First-principles data

With HSE03, we obtain for AgSn2Te3 in Immm, no. 71 a density of electronic states g(E) within roughly 0.2 eV on either side of the Fermi level of 0.345 states/eV per atom, a VRH shear modulus G of 18.67 GPa, a Young's modulus (Voigt–Reuss–Hill average) of 49.70 GPa, a Poisson's ratio (Voigt–Reuss–Hill average) of 0.331, a longitudinal sound speed in the polycrystalline material of 3.268 km s⁻¹ and a transverse elastic wave velocity in the polycrystal of 1.642 km s⁻¹.

Calculations on MgO4 in P2/m, no. 10 with r²SCAN+D3(BJ) yield a density of electronic states g(E) within roughly 0.2 eV on either side of the Fermi level of 0.509 states/eV per atom.

Calculations on TiNbRu4Al2 in P4/mmm, no. 123 with GAM yield a density of electronic states g(E) within roughly 0.2 eV on either side of the Fermi level of 0.708 states/eV per atom.

Calculations on Ta5Rh in P4/mmm, no. 123 (biaxially strained by -2% in the (001) plane) with SCAN+rVV10 yield a density of electronic states g(E) within roughly 0.2 eV on either side of the Fermi level of 0.741 states/eV per atom and an average in-plane stress (σ_xx + σ_yy)/2 (tensile > 0) of -6.404 GPa.